Calculated properties

self-trapped holes (a peroxide at charge +2) in amorphous InGaZnO4 of low density (5.53 g/cm³), Fermi level at EC, referenced to the pristine film; DD-PBE0 (remark: a learned potential made the glass; not checked against measurements, and a related check on crystals missed); site-to-site standard deviation of the formation energy with EF at the valence band maximum, q = +2 0.47 eV